Calculated properties

transition-state theory on HSE06-D3(BJ)//r²SCAN+rVV10 predicts that the reaction OH* + Hhfac → hfac* + H2O (Hhfac = hexafluoroacetylacetone (enol)) on amorphous HfO2 with 6.7 OH per nm² (1.19 nm² cell, gas at 10 Pa) (remark: r2SCAN+rVV10 missed its lab check on sticking probabilities; one patch of a glass that a learned potential made; other bonds change too) has a log10 of the net rate per site in s⁻¹, ignoring competing reactions (250 °C) of 4.1, a log10 of the net rate per site in s⁻¹, ignoring competing reactions (350 °C) of 3.9 and a log10 of the net rate per site in s⁻¹, ignoring competing reactions (450 °C) of 3.7.

transition-state theory on optB88-vdW//r²SCAN+rVV10 gives the reaction [C5H7O2]* + Mo(CO)6 → [C5H7O2]Mo(CO)5* + CO at a full inhibitor layer of acetylacetone (enol) (bound by Hacac → C5H7O2* + ½ H2; 3.4 per nm²) on TiN(100) (clean surface) (A = 1.78 nm², P = 10 Pa) (remark: not checked against measurements; from a constrained structure, not a true saddle; its electronic state is in doubt; the final products' energy is unknown; with estimated vibrations) a log10 of the net rate per site in s⁻¹, ignoring competing reactions (150 °C) of -46.2, a log10 of the net rate per site in s⁻¹, ignoring competing reactions (250 °C) of -37.7 and a log10 of the net rate per site in s⁻¹, ignoring competing reactions (350 °C) of -32.0.

transition-state theory on optB88-vdW//r²SCAN+rVV10 gives bis(cyclopentadienyl)dimethylhafnium adsorbed on a full inhibitor layer of acetylacetone (enol) (bound by Hacac → C5H7O2* + ½ H2; 2.5 per nm²), less one molecule per cell, on clean ruthenium (0001) surface (1.57 nm² periodic slab model) (remark: not checked against measurements; with estimated vibrations) a Arrhenius activation energy of molecular desorption (250 °C) of 1.32 eV, a log10 of the rate constant of molecular desorption in s⁻¹ (150 °C) of 4.6, a log10 of the rate constant of molecular desorption in s⁻¹ (250 °C) of 7.6 and a log10 of the rate constant of molecular desorption in s⁻¹ (350 °C) of 9.7.

optB88-vdW//r²SCAN+rVV10 predicts that a full inhibitor layer of benzenethiol (bound by PhSH → C6H5S* + ½ H2) on clean tungsten (110) surface (1.48 nm² surface unit cell, packing density 2.0 molecules/nm²) (remark: r2SCAN+rVV10 missed its lab check on layers' densities and losses) has a mean reaction energy per molecule of -3.98 eV.

optB88-vdW//r²SCAN+rVV10 predicts that tris(tert-butoxy)(hydroxy)silane adsorbed on a full inhibitor layer of butanethiol (bound by BuSH → C4H9S* + ½ H2; 6.1 per nm²), less one molecule per cell, on clean copper (111) surface (1.48 nm² periodic slab model) (remark: not checked against measurements) has a molecular adsorption energy (negative if bound) of -0.89 eV.

transition-state theory on r²SCAN+rVV10 gives the reaction O-H* + HfCl4 → O-HfCl3* + HCl at a full inhibitor layer of aniline (bound by aniline + OH* → C6H6N* + H2O; 3.3 per nm²), less one molecule per cell, on OH-terminated hexagonal La₂O₃(0001) at a coverage of 10.0 OH nm⁻² (A = 1.20 nm², P = 10 Pa) (remark: not checked against measurements; from a constrained structure, not a true saddle; the slab has a lower form; the surface has many forms, and lower ones may exist; the true top may be higher; with estimated vibrations) a log10 of the net rate per site in s⁻¹, ignoring competing reactions (150 °C) of 4.2, a log10 of the net rate per site in s⁻¹, ignoring competing reactions (250 °C) of 4.1 and a log10 of the net rate per site in s⁻¹, ignoring competing reactions (350 °C) of 4.1.

transition-state theory on r²SCAN+rVV10 gives the reaction O-H* + Ru(tmm)(CO)3 → O-Ru(CO)3(tmm·H)* (Ru(tmm)(CO)3 = tricarbonyl(trimethylenemethane)ruthenium) at a full inhibitor layer of ethanol (bound by EtOH + OH* → C2H5O* + H2O; 3.4 per nm²) on amorphous MoO3 with 4.1 OH per nm² (a model of molybdenum's native oxide) (1.46 nm² cell, gas at 10 Pa) (remark: not checked against measurements; from a constrained structure, not a true saddle; one patch of a glass that a learned potential made; the product can fall back, so it assumes a further step that takes 1 s; with estimated vibrations) a log10 of the net rate per site in s⁻¹, ignoring competing reactions (150 °C) of -1.2, a log10 of the net rate per site in s⁻¹, ignoring competing reactions (250 °C) of -2.9 and a log10 of the net rate per site in s⁻¹, ignoring competing reactions (350 °C) of -4.6.

transition-state theory on HSE06-D3(BJ)//r²SCAN+rVV10 gives the reaction Ru(PhEt)(Et-chd) → Ru(PhEt)* + Et-chd (Ru(PhEt)(Et-chd) = (1-ethyl-1,4-cyclohexadiene)(ethylbenzene)ruthenium) at a full inhibitor layer of (dimethylamino)trimethylsilane (bound by SiMe3(NMe2) + H* → SiC3H9* + C2H7N; 2.8 per nm²) on amorphous SiO₂ surface bearing 4.1 OH groups per nm² (A = 1.45 nm², P = 10 Pa) (remark: not checked against measurements; a higher saddle may lie on the way; from a constrained structure, not a true saddle; one patch of a glass that a learned potential made; the constraint may raise the top; the slab has a lower form; the true top may be higher; with estimated vibrations) a log10 of the reaction probability per collision (250 °C) of -37.5.